Calculations on CoCr(BO3)2 (R-3) with HSE06 yield a computed band gap of 3.55 eV.

Calculations on La2ScPt4Ge3 (P-4m2) with r2SCAN yield an interband ε2 (0.5 eV) of 56, an interband ε2 (0.75 eV) of 41, an interband ε2 (1 eV) of 24, an interband ε2 (1.25 eV) of 19, an interband ε2 (1.5 eV) of 14 and an interband ε2 (2 eV) of 12.

With r2SCAN, we obtain for Sr3Ce2UN6 (C2/m) a volume of 17.0 Å³ per atom.

Calculations on Hf2TiNi2Rh2As4 (Pm) with r2SCAN yield a volume of 16.1 Å³ per atom.